| crystal | symmetry | case | functional | CBM depth below vacuum [eV] |
|---|---|---|---|---|
| Hf4S4Te3Se | - | sheet | DFT-PBEsol | 4.9 |
| CaHOF | Pmn21 | (100)-oriented surface, 10.6 Å thick film | r2SCAN+rVV10 | 1.2 |
| BiTe2 | C2/m | atomically thin sheet, 3 ML | PBEsol+D3(BJ) | 4.0 |
| HfSnPtSe6 | - | neutral Se_{Pt} in a sheet, 36-atom supercell | rev-vdW-DF2 | 5.2 |